Pbca HfO2 with 12.5% Ta on the cation sublattice and 3.12% of the cation sites left vacant for charge compensation (cell and ions relaxed to zero stress, single Hf27Ta4O64 SQS cell) was studied in DFT-LDA (remark: not checked against measurements), where its smallest of the three pseudocubic lattice parameters equals 4.927 angstrom, its pseudocubic lattice parameter bpc, with apc ≤ bpc ≤ cpc equals 4.992 angstrom and its longest pseudocubic axis equals 5.161 angstrom.
Within rev-vdW-DF2, an ordered monolayer of the thiol C12H23F3S (R-SH → RS* + H*, R = 12,12,12-trifluorododecyl, H* on a surface anion) on bare anatase TiO2(101) (3.88 molecules per nm², 3 per cell) (remark: this kind of calculation missed its lab check; such tilts were far too large; protons moved, so the layer isn't quite the equation's product) is found to have an average chain tilt angle with respect to the surface normal of 45 degrees.
Within HSE06+rVV10 on r2SCAN+rVV10 geometries, isolated In atom on free-standing monolayer 1H-MoS2 containing a tilt grain boundary of misorientation angle 21.8° made of 5- and 7-membered rings with S-S homoelemental bonds (remark: not checked against measurements) is found to have a barrier to cross the sheet from its landing position of 1.99 eV.
A Zn atom (bonded to 4 O at 1.98 to 2.01 Å) in amorphous In-Ga-Zn oxide (In:Ga:Zn = 3:1:2) (defect-free, quenched sample 2) was studied in r²SCAN (remark: such values missed their lab check; a learned potential made the glass), where its ⁶⁷Zn quadrupolar coupling constant C_Q equals -15.5 MHz and its electric-field-gradient (EFG) asymmetry η equals 0.16.
the gas-phase dissociation Mo(NtBu)2(NH2)2 → Mo(NtBu)(NH2)2 + NtBu was studied in B2GP-PLYP-D3(BJ)//ωB97X-D3(BJ) (remark: not checked against measurements; a ground state's spin is unsure), where its bond dissociation energy at 0 K equals 5.34 eV.
Within rev-vdW-DF2//r2SCAN+rVV10, an inhibitor layer of 1-octanethiol (bound by OctSH → C8H17S* + ½ H2) on bare Mo(110) (1.54 nm² cell) (remark: r2SCAN+rVV10 missed its lab check on layers' densities and losses) is found to have a reaction energy per additional molecule on increasing the coverage from 3.9 to 4.6 nm⁻² of -2.43 eV, a reaction energy per additional molecule on increasing the coverage from 4.6 to 5.2 nm⁻² of -2.36 eV, a reaction energy per additional molecule on increasing the coverage from 5.2 to 5.9 nm⁻² of -2.80 eV and a reaction energy per additional molecule on increasing the coverage from 5.9 to 6.5 nm⁻² of 0.65 eV.
an O vacancy holding two H in amorphous In-Zn oxide (In:Zn = 1:3) was studied in HSE06 (relaxed in HSE06) (remark: a learned potential made the glass; not checked against measurements; the RPA puts such levels lower in energy), where its site-to-site variation (standard deviation) of the +2/0 defect level equals 0.18 eV and its site-to-site variation (standard deviation) of the +2/0 level, after any energetically favourable hop at each charge equals 0.10 eV.
When NiSi (Pnma) is measured, the work function is 4.84 eV (approximate value). The (111) surface of NiSi (Pnma) (outer planes as cut: Si/Ni/Ni/Si at depths of 0.0/0.7/1.0/1.7 Å, axes: 5.2 × 3.4 × 5.6 Å) was studied in optB88-vdW//rev-vdW-DF2 (remark: not checked against measurements; the surface reconstructs far from this termination), where its workfunction equals 5.0 eV.
cleavage of hydrogen from surface-bound C2H6, with C2H5 and H both staying adsorbed, on NiSi2(111) terminated by silicon was studied in harmonic transition-state theory on optB88-vdW//rev-vdW-DF2 (remark: the same calculation in rev-vdW-DF2 missed its lab check on barriers), where its log10 of the forward rate coefficient in s⁻¹ at 200 °C equals -4.6, its log10 of the forward rate coefficient in s⁻¹ at 300 °C equals -1.8, its log10 of the forward rate coefficient in s⁻¹ at 400 °C equals 0.1, its log10 of the reverse reaction rate per site in s⁻¹ at unit coverages and 300 °C equals -4.3 and its log10 of the reaction probability per gas-surface collision at 300 °C equals -13.6.
A Ga atom (neighbours O at 1.84, 1.85 and 1.87 Å; nearest metal Ga at 3.07 Å; 1.89 Å from the defect) with the most spin in its sphere at an O vacancy (charge +1; the missing O was bonded to 2 In and 2 Ga; nearest metals Ga at 1.8 Å, Ga at 1.9 Å, In at 2.6 Å, In at 2.9 Å and Ga at 3.4 Å) in a-InGaO (In:Ga = 2:1) was studied in LAK on r2SCAN geometries (remark: a learned potential made the glass; this form is never the stable one in HSE06), where its s-orbital spin population in the atom's PAW sphere equals 0.084 electrons, its spin-up minus spin-down p occupancy of the atom's PAW sphere equals 0.097 electrons and its spin-up minus spin-down d occupation in the atom's PAW sphere equals 0.009 electrons.
Within HSE, an oxygen vacancy in α-Al2O3 (R-3c) (minimum-energy configuration at every charge state) (remark: the supercell may bias an open shell's anisotropy; not checked against measurements) is found to have a CTL (+2/+1) referenced to the valence band edge, cell volume changed hydrostatically by -1.5% of 3.387 eV, a CTL (+2/+1) referenced to the valence band edge, cell volume changed hydrostatically by +1.5% of 3.538 eV, a defect level E(+2/+1) − Ev, (001) biaxial strain of -2% of 3.250 eV, a defect level E(+2/+1) − Ev, (001) biaxial strain of +2% of 3.477 eV, a (+2/+1) charge transition level above the VBM at -1% strain under uniaxial stress along [100], most favorable defect orientation of 3.423 eV and a (+2/+1) charge transition level above the VBM at +1% strain under uniaxial stress along [100], most favorable defect orientation of 3.464 eV.
The reaction butanal → C4H8O* (in which the surface's O-Si bond parts) on OH-terminated amorphous SiO2 (4.1 OH nm⁻²) (lateral cell area: 1.45 nm²) was studied in r2SCAN+rVV10 (remark: one patch of a glass that a learned potential made; the slab has a lower form), where its length of the C-O bond created by the reaction, measured in the product equals 1.40 angstrom and its length of the O-Si bond created by the reaction, measured in the product equals 1.64 angstrom.
Within r2SCAN with semicore states, an O atom (bonded to 3 Ga at 1.89 to 1.91 Å) (the higher in coupling of 2 such) in a-InGaO (In:Ga = 1:5) (quenched structure 1, no defects) (remark: such values missed their lab check; a learned potential made the glass) is found to have a C_Q(¹⁷O) of 6.00 MHz.
Within r²SCAN, a manganese-for-yttrium substitution in cubic Y2O3 (Ia-3) (Wyckoff 8a site, 6-fold coordinated by O, mean neighbour distance 2.28 Å) is found to have a number of unpaired electrons in the +1 charge state of 3, a number of unpaired electrons in the 0 charge state of 4, a number of unpaired electrons in the -1 charge state of 5, a m_loc(Mn), q = +1, PAW-sphere projection of 3.00 μB, a m_loc(Mn), q = 0, PAW-sphere projection of 3.80 μB and a m_loc(Mn), q = -1, PAW-sphere projection of 4.55 μB.
Within ωB97M-V//PBE0-D3(BJ), the gas-phase reaction Te(CF3)2 → Te(CF3) + CF3 (remark: spin-orbit coupling is treated only roughly) is found to have a bond dissociation enthalpy, ΔH_298 of 211.1 kJ/mol, a reaction Gibbs free energy at 298 K and 1 bar of 158 kJ/mol, a reaction Gibbs free energy at 500 K and 1 bar of 120 kJ/mol and a reaction Gibbs free energy at 700 K and 1 bar of 83 kJ/mol.
Within r2SCAN+rVV10, rutile TiO2 ((101) film strained 25% of the way to the lattice of RuO2, space group P21/c) (remark: not checked against measurements) is found to have an energy cost of straining the stress-free cell of 1.0 meV per formula unit, a ½(σ11 + σ22) in the film plane (positive when tensile) of -1.3 GPa, an in-plane strain imposed via the basal lattice parameter (positive = tensile) of -0.64 % and an in-plane strain imposed via lattice parameter c (positive = tensile) of 1.32 %.
the reaction hfac* → CF2C(O)CHC(CF3)O* + F* on Al-terminated θ-CuAl2(001) (hfac: hexafluoroacetylacetonate) was studied in harmonic transition-state theory on RPBE//rev-vdW-DF2 (remark: the surface itself rearranges), where its log10 of the forward rate coefficient in s⁻¹ at 200 °C equals 9.3, its log10 of the forward rate coefficient in s⁻¹ at 300 °C equals 10.0 and its log10 of the forward rate coefficient in s⁻¹ at 400 °C equals 10.6.
Within r2SCAN+rVV10 with PBEsol's Born charges and ε∞, perovskite SrTiO3 with 1 Mg and 2 Nb both substituting for Ti per 4 formula units (minimum-energy configuration among those sampled, fully optimized, P1 symmetry, a ≤ b ≤ c in pseudocubic notation, monodomain, clamped-cell response at 0 K) (remark: this method missed its lab check; a very soft mode makes the permittivity uncertain along one axis; functionals disagree on how polar it is; the cell is polar, so this may be a frozen ferroelectric's response; omits the quantum motion that keeps real SrTiO3 non-polar) is found to have an avg. static dielectric constant κ of 142, a static dielectric constant along a of 266, a static dielectric tensor component εbb of 82.9 and a zero-frequency relative permittivity for E ∥ c of 76.3.
one N atom replacing one O atom in amorphous In-Zn oxide (In:Zn atomic ratio 2:1) was studied in r²SCAN (remark: a learned potential made the glass; not checked against measurements, and a related check on crystals missed; a single hole may be bound too weakly), where its standard deviation over sites of the effective correlation energy U equals 0.54 eV.
Within r2SCAN+rVV10, the nonpolar orthorhombic Pbcn polymorph of Hf0.5Zr0.5O2 at an Ti cation fraction of 6.25% (epitaxially strained to the (001) plane of the polar phase at -3% biaxial strain, in its own lowest-energy orientation, single Hf15Zr15Ti2O64 SQS) (remark: not checked against measurements) is found to have a smallest of the three pseudocubic lattice parameters of 4.868 angstrom, a pseudocubic lattice parameter bpc, with apc ≤ bpc ≤ cpc of 5.086 angstrom and a longest pseudocubic axis of 5.758 angstrom.
SiH3F* dissociation to SiH2F* + H* at the (110) surface of tungsten was studied in harmonic transition-state theory on optB88-vdW//rev-vdW-DF2 (remark: the same calculation in rev-vdW-DF2 missed its lab check on barriers; it probably has a faster way to split), where its log10 of the forward rate coefficient in s⁻¹ at 200 °C equals 12.7, its log10 of the forward rate coefficient in s⁻¹ at 300 °C equals 12.8, its log10 of the forward rate coefficient in s⁻¹ at 400 °C equals 12.8, its log10 of the reverse reaction rate per site in s⁻¹ at unit coverages and 300 °C equals 9.8 and its log10 of the reaction probability per gas-surface collision at 300 °C equals 0.0.
Within HISS, one Cl atom replacing one O atom in amorphous In-Ga oxide (In:Ga atomic ratio 1:2) (3-fold O site, pre-defect bonds to Ga of 1.87/1.88/2.04 Å) (remark: a learned potential made the glass; not checked against measurements; one site in one model) is found to have a transition level (+/-) below Ec of -0.47 eV.
A Ga atom (neighbours O at 1.91, 1.93, 1.93, 1.96 and 1.97 Å; nearest metal Zn at 2.77 Å; 3.17 Å from the defect) at interstitial H (charge +1; as a hydroxyl; nearest metals Zn at 2.5 Å, Zn at 2.5 Å, Zn at 2.7 Å, Zn at 2.9 Å and Zn at 3.2 Å) in a-GaZnO (Ga:Zn = 1:2) was studied in HSE06 ΔSCF on r2SCAN geometries (remark: not checked against measurements; a learned potential made the glass; includes a lasting rearrangement of the glass; without the cell's charged background, about 0.2 eV higher per unit of positive charge), where its Ga 2p binding energy relative to the average for gallium in the defect-free film equals -0.14 eV.
Within HISS, an H2O impurity (one molecule, intact or as two OH) in amorphous 2:1:3 In-Ga-Zn oxide (at a site beside a void where it rests at charge 0 as two hydroxyls, with O bonded to Zn at 2.16 Å, In at 2.19 Å, Zn at 2.29 Å, and O bonded to Zn at 2.02 Å, Zn at 2.16 Å, In at 2.16 Å) (remark: a learned potential made the glass; not checked against measurements, and a related check on crystals missed; one site in one model) is found to have a total energy of the two-hydroxyl configuration minus that of the molecular configuration of -1.31 eV.